PBEsol run on YScSn6 (P4/mmm) finished: E_f = -0.44 eV per atom